- Si(100)-2×1 saturated with coadsorbed OH and H (one pair per dimer, all OH on one side of the row), reaction O-H* + AlMe2(OiPr) → O-AlMe(OiPr)* + CH4 (first ligand exchange), 1.18 nm² supercell: r2SCAN+rVV10 (remark: not checked against measurements) energy of adsorption of the unreacted species (exothermic taken as negative) -1.76 eV, reaction energy after byproduct desorption, relative to the separated reactants -2.19 eV, reaction energy ΔE at the best site sampled, with reactants and products at infinite separation -2.65 eV, energy of the adsorbed products relative to the separated reactants, prior to desorption -2.40 eV, energy required to desorb the gaseous product 0.21 eV
- rutile SnO₂, aluminum–zinc complex (Al_Sn–Zn_Sn), charge -2, spin 1/2, about Cs symmetry, nucleus: Sn with 6 O at 1.99 to 2.15 Å, 2.15 Å from the atom with the most spin: DD-PBE0 on HSE06 geometries (remark: the isotropic part lacks core polarization) a_iso(¹¹⁹Sn) 160 MHz, A_dip(¹¹⁹Sn) (A∥ = A_iso + 2A_dip) 8.03 MHz
- amorphous In-Ga-Zn-O (In:Ga:Zn = 1:1:4), Zn atom (neighbours O at 1.89, 2.01 and 2.46 Å; nearest metal Zn at 2.87 Å; 1.51 Å from the defect) with the most spin in its sphere at an O vacancy with one H 2.2 Å away (charge 0; as H on metal; the missing O was bonded to 4 Zn; the metals nearest to the vacant site are Zn at 1.5 Å, Zn at 2.3 Å, Zn at 2.9 Å, Zn at 3.1 Å and Zn at 3.2 Å): r2SCAN (remark: a learned potential made the glass; it may ionize in a larger cell; this form is never the stable one in HSE06) l = 0 component of the spin population in the atom's PAW augmentation sphere 0.121 electrons, p spin population ρ_p inside the atom's PAW sphere 0.060 electrons, d contribution to the atomic spin moment inside the PAW sphere -0.003 electrons
- amorphous In-Ga-Zn-O (In:Ga:Zn = 5:1:6), In atom (bonded to 6 O; 3.24 Å from the defect) at an O vacancy with one H 3.3 Å away (charge -1; as H on metal; the missing O was bonded to 2 In and 2 Zn; the metals nearest to the vacant site are In at 1.6 Å, Zn at 1.8 Å, Zn at 2.0 Å, Zn at 2.3 Å and Zn at 3.6 Å): LAK on r2SCAN geometries (remark: such values missed their lab check, which had only other elements; a learned potential made the glass; it may ionize in a larger cell; metals trap two of the electrons, and in HSE06 such forms are almost never as stable as charge +1) C_Q(¹¹⁵In) -127 MHz
- α-cristobalite SiO2(101) with 4.9 single silanols per nm², reaction O-Ni(iPr-amd)* + N2H4 → O-Ni(NHNH2)* + HiPr-amd (co-reactant's ligand exchange; following O-H* + Ni(iPr-amd)2 → O-Ni(iPr-amd)* + HiPr-amd; the grafted Ni is bonded to one O and one OH of the surface; iPr-amd = N,N'-diisopropylacetamidinato), 1.63 nm² cell: ωB97M-V//r2SCAN+rVV10 (remark: r2SCAN+rVV10 missed its lab check on barriers; a higher saddle may lie on the way; a spin crossing wasn't calculated; the path ends above the lowest product, and the step's own rise may be far lower; the reference surface isn't in its lowest form; the reference surface relaxed to a lower form; the surface rearranged as it relaxed) E_a,overall incl. desorption (largest energy increase from any state to a later one) 2.79 eV
- monoclinic GaAl₇N₈ (Cm), interstitial magnesium (Mgᵢ), alloy with an ordered atomic arrangement: r2SCAN shortest Mg–N separation, defect charge +2 2.01 angstrom, shortest Mg–N separation, defect charge 0 1.96 angstrom
- NbBr5 adsorbed on Si-terminated NbSi2(10-12) precovered with 9.8 H per nm², 1.53 nm² cell: RPBE//rev-vdW-DF2 (remark: the same calculation in rev-vdW-DF2 missed its lab check on clean surfaces; the surface itself rearranges; the layer rearranges into a higher form than its reference, and a lower one may exist; it may split as it lands) adsorption energy E_ads (negative = bound) 0.42 eV
- reaction Ti(N(CH3)2)* + H* → Ti* + HN(CH3)2* on Si/Ti-terminated Ti5Si3(0001): harmonic transition-state theory on rev-vdW-DF2 (remark: this method missed its lab check on barriers; the program warned about an electronic state; the saddle is only one stage's, and another may be higher; DFT didn't follow the whole path) log10 k_fwd (s⁻¹ per site, unit coverages) at 200 °C -7.8, log10 k_fwd (s⁻¹ per site, unit coverages) at 300 °C -4.0, log10 k_fwd (s⁻¹ per site, unit coverages) at 400 °C -1.4, log10 of the reverse rate constant in s⁻¹ at 300 °C, per site at unit coverages 10.9
- alpha-Al₂O₃, calcium–gallium complex (Ca_Al–Ga_Al), charge 0, spin 1/2, about C1 symmetry, nucleus: O with 4 Al at 1.86 to 1.99 Å, 2.56 Å from the atom with the most spin: r2SCAN on HSE06 geometries (remark: in a test radical the isotropic part was over 25% off the all-electron value) isotropic ¹⁷O hyperfine constant A_iso -7.85 MHz, ¹⁷O anisotropic HFCC A_aniso (A∥ = A_iso + 2A_aniso) -9.10 MHz
- amorphous In-Ga-O with In:Ga = 1:2, O atom (bonded to 1 In and 2 Ga; 3.10 Å from the defect) at interstitial H (charge -1; as a hydroxyl; nearest metals Ga at 2.5 Å, In at 2.7 Å, Ga at 2.8 Å, Ga at 3.0 Å and In at 3.1 Å): HSE06 on r2SCAN geometries (remark: such values missed their lab check; a learned potential made the glass; metals trap two of the electrons, and in HSE06 such forms are almost never as stable as charge +1) nuclear quadrupole coupling constant C_Q of ¹⁷O 4.62 MHz
- Ge(111), with one H on each top Ge atom, etch step (*Ge)Ge(OH)3 + HF(g) → *GeH + GeF(OH)3(g) (HF breaking the last Ge-Ge back bond; once the site has reacted with 2 H2O), 1.25 nm² cell: r2SCAN+rVV10 (remark: its k-points omit Γ, so the gap may be too wide; may include the relief of strain in an etched pit) calculated thin-slab E_gap incl. surface states after reaction and desorption of any volatile product 1.56 eV
- reaction SiH₃CH₃* → SiH₂CH₃* + H* on Si-terminated tetragonal MoSi₂(112) precovered with 2.4 (CH₃)₃CN per nm², surface cell area 1.65 nm²: rev-vdW-DF2 (remark: this method missed its lab check on clean surfaces' barriers) activation energy from the adsorbed reactant 1.19 eV, E_a of the reverse step, with the products adsorbed apart as the reference 1.81 eV, saddle-point energy with respect to the gaseous reactant 0.89 eV
- non-crystalline In₂O₃, In atom (bonded to 6 O at 2.14 to 2.38 Å), melt-quench model no. 7, without defects: r2SCAN (remark: such values missed their lab check, which had only other elements; a learned potential made the glass) C_Q(¹¹⁵In) 137 MHz, asymmetry parameter η of the electric field gradient tensor 0.71
- Ta (Im-3m), Pd on Ta's site next to a vacancy of Ta, in the lowest form on its migration path: PBEsol (remark: this method missed its lab check) Ω_rel -11.6 Å³
- metal-ferroelectric-metal stack of (111)-oriented Pca2_1 Hf₀.₅Zr₀.₅O₂ and Ir(111) electrodes at zero bias, 6 cation planes thick, ordered alloy, fcc Ir strained to fit the film, abrupt single-domain model, polarization counted from cubic fluorite, with 1/2 F added for each outermost cation at its top interface, polarized toward the top interface: r2SCAN+rVV10 (remark: not checked against measurements) out-of-plane polarisation at the film centre normalised to the bulk value 118 %
- pair of In₂S₃ monolayers isostructural with α-In₂Se₃ and stacked fourfold side to fourfold side as AcBbA (lower) and BcCaB (upper), biaxially strained by -2%, stacking written from the bottom layer up, anion sites capitalized: optB86b-vdW (remark: not checked against measurements; a layer's own planes slip at some shifts, so it may keep its form only by symmetry) interlayer separation measured between the facing planes of atoms 2.999 angstrom, Δφ (electrostatic potential in vacuum, above minus below) 0.3 mV, ω_shear (rigid layers) 13.8 cm-1, interlayer breathing mode frequency in the rigid-layer approximation 24.9 cm-1, ΔV (electrostatic potential averaged over atomic sites, top layer − bottom layer) 0.3 mV
- monoclinic HfO₂ (P2₁/c), fluorine–lanthanum complex (F_O–La_Hf), charge -1, spin 1/2, on the O site with 3 Hf at a mean 2.08 Å, about C1 symmetry, nucleus: O with 4 Hf at 2.12 to 2.29 Å, 2.12 Å from the atom with the most spin: HSE06 (remark: this charge is never the stable one) ¹⁷O HFC principal value A_ii (lowest in magnitude) 2.54 MHz, ¹⁷O principal hyperfine coupling constant (middle by magnitude) 3.98 MHz, largest-magnitude principal value of the ¹⁷O hyperfine tensor -18.2 MHz, core-polarisation term of the isotropic ¹⁷O HFCC 4.12 MHz
- cubic CoSi₂ (Fm3̄m), Ar randomly substituted for Co, 5.8 defects per 100 lattice sites, i.e. 17% of the Co sublattice: PBEsol (remark: the lattice partly rebuilt itself on relaxing; a cell changed shape, which a film might not allow) Fermi-level DOS per atom 0.28 states/(eV atom)
- amorphous Ga-Zn-O with Ga:Zn = 5:1, O atom (bonded to 2 Ga and 1 Zn at 1.85 to 1.97 Å), melt-quench model no. 5, without defects: HSE06 on r2SCAN geometries (remark: such values missed their lab check; a learned potential made the glass) nuclear quadrupole coupling constant C_Q of ¹⁷O 5.27 MHz
- hexagonal La₂O₃, nitrogen substitutional on oxygen (N_O), spin state with total moment 1 μB for defect charge +2 and 0 μB for defect charge +1: HISS (remark: one charge is never the lowest (negative U); the host also self-traps holes; such values missed their lab check) vertical luminescence energy for valence-band hole capture, initial defect charge +1 1.30 eV, vertical photoionization energy for hole emission from charge state +2 3.97 eV
- SiH₃SiH₂SiH₂ adsorbate on Co/Si-terminated CoSi(100) with a preadsorbed iPr-amd density of 1.3 nm⁻², 1.56 nm² cell, iPr-amd: N,N'-diisopropylacetamidinate: r2SCAN+rVV10//rev-vdW-DF2 (remark: the same calculation in rev-vdW-DF2 missed its lab check on clean surfaces; an adsorbate has partly split; an adsorbed state may be short-lived; the clean surface was searched harder than the layer; the slab's lower magnetic state isn't used; the clean surface's cell may differ in width) weakening of adsorption relative to the clean surface (positive if weaker) 0.84 eV
- single molybdenum adatom on the (111) surface of rhodium with quarter-monolayer nitrogen coverage: RPBE (remark: not checked against measurements; the added element's arrangement is assumed) hopping diffusion barrier E_hop along the lowest-barrier direction 1.074 eV
- one Xe atom on free-standing monolayer 1H-MoS2 with a hole of one ring (three Mo and three S columns): r2SCAN+rVV10 (remark: r2SCAN+rVV10 missed its lab check on the few such cases measured; the empty sheet may be in a higher spin state) physisorption energy (negative if bound) -0.630 eV
- an extra Ag atom in amorphous SiO2 with one OH group to six Si, charge +1, Fermi level at mid-gap, mean over cells' lowest sites: DD-PBE0 on r2SCAN geometries (remark: not checked against measurements; the glass is a bond-switching model) solution energy referenced to the isolated Ag atom -1.96 eV
- reaction Ti(CH3)2Cp2(g) + 6 SiH2I2(g) → TiSi2(s) + 6 C2H4(g) + 4 SiI2(g) + 4 HI(g): CCSD(T) with measured sublimation enthalpies and rev-vdW-DF2's formation energy of the solid reaction enthalpy at 298 K 8.84 eV
- reaction Cu(cyclo[CH2CH2CHCHCH2CHCHCH])(hfac)* → Cu(hfac)* + cyclo[CH2CH2CHCHCH2CHCHCH]* on Al/Cu-terminated θ-CuAl2(101), hfac: hexafluoroacetylacetonate: harmonic transition-state theory on RPBE//rev-vdW-DF2 log10 of the reverse rate constant in s⁻¹ at 300 °C, per site at unit coverages 6.1
- Se vacancy with added H close to the interface between amorphous HfO₂ and the underlying monolayer WSe₂, z = 1.6 Å into the WSe₂ monolayer, with z = 0 at interface 1: r2SCAN+rVV10 (remark: one site in one model; one charge is only metastable; includes a wider rearrangement of the stack; its depth differs with its charge; the same calculation in HSE06 missed its lab check) thermodynamic charge transition level ε(-2/-3) relative to the valence band maximum of monolayer WSe₂ 1.56 eV
- reaction Pt(CH3)3(Cp)* → Pt(CH3)3* + (Cp)* on Si-terminated PtSi(011) (axes b < a < c) precovered with 3.8 CH3 per nm², surface cell area 1.58 nm²: r2SCAN+rVV10//rev-vdW-DF2 (remark: the same calculation in rev-vdW-DF2 missed its lab check on clean surfaces' barriers; the barrier may be too high, as the path starts above the reactants' lowest state; the saddle has no imaginary mode on a rigid slab; the clean surface's value is doubtful; it binds differently on the clean surface; further bonds break past the saddle) difference in gas-referenced transition-state energy between the covered and clean surfaces (covered − clean) -0.23 eV
- non-crystalline Ga₂O₃, O atom (bonded to 4 Ga; 3.04 Å from the defect) at interstitial H (charge +1; as a hydroxyl; nearest metals Ga at 2.4 Å, Ga at 2.5 Å, Ga at 2.5 Å, Ga at 2.6 Å and Ga at 3.0 Å): HSE06 on r2SCAN geometries (remark: such values missed their lab check; a learned potential made the glass) nuclear quadrupole coupling constant C_Q of ¹⁷O -3.81 MHz
- amorphous In-Ga-Zn-O (In:Ga:Zn = 4:2:3), 9 non-hydroxyl O atoms (those within 4 Å of the defect) at interstitial H (charge -1; as a hydroxyl; nearest metals Zn at 2.4 Å, In at 2.7 Å, In at 2.8 Å, In at 2.8 Å and Ga at 3.4 Å): r2SCAN (remark: not checked against measurements; a learned potential made the glass; it may ionize in a larger cell; metals trap two of the electrons, and in HSE06 such forms are almost never as stable as charge +1; includes a lasting rearrangement of the glass; without the cell's charged background, about 0.2 eV higher per unit of positive charge) average initial-state O 1s BE shift vs. the same atoms in the defect-free cell 0.04 eV
- V2N (P-31m), Ir migration by the interstitial mechanism: r2SCAN Bader charge on Ir at the saddle point -1.10 e, magnetic moment of Ir at the transition state 0 μB, relaxation volume at the saddle point 17.1 Å³, shortest Ir-V interatomic distance at the saddle point 2.13 angstrom, shortest Ir-N interatomic distance at the saddle point 2.43 angstrom
- wurtzite GaN, fluorine–phosphorus complex (F_N–P_N), charge +1, spin 1/2, about C1 symmetry, nucleus: Ga with 4 N at 1.93 to 1.95 Å, 5.17 Å from the atom with the most spin: PBEsol on HSE06 geometries (remark: this charge is never the stable one; the isotropic part lacks core polarization) isotropic hf interaction constant a of ⁶⁹Ga 55.9 MHz, anisotropic part (A∥ − a_iso)/2 of the ⁶⁹Ga hyperfine interaction 3.02 MHz